Calculated properties

r2SCAN predicts that BaAg₂VSeS₃ in #1 has a rms displacement at 298 K (V, a) of 0.113 Å, a rms displacement at 298 K (V, b) of 0.111 Å, a rms displacement at 298 K (V, c) of 0.113 Å, a rms displacement at 298 K (Se, a) of 0.128 Å, a rms displacement at 298 K (Se, b) of 0.138 Å and a rms displacement at 298 K (Se, c) of 0.126 Å.
r2SCAN gives CaRhTeO₆ in #149 a rms displacement at 298 K (O, c) of 0.089 Å and a rms displacement at 298 K (O, perpendicular to c) of 0.081 Å.
r2SCAN+U gives Bi₂NiInO₆ in #7 a rms displacement at 298 K (Bi, a) of 0.072 Å, a rms displacement at 298 K (Bi, b) of 0.072 Å, a rms displacement at 298 K (Bi, c) of 0.081 Å, a rms displacement at 298 K (Ni, a) of 0.068 Å, a rms displacement at 298 K (Ni, b) of 0.074 Å and a rms displacement at 298 K (Ni, c) of 0.067 Å.
r2SCAN predicts that CaZnO₂ in #33 has a rms displacement at 298 K (O, a) of 0.100 Å, a rms displacement at 298 K (O, b) of 0.098 Å and a rms displacement at 298 K (O, c) of 0.121 Å.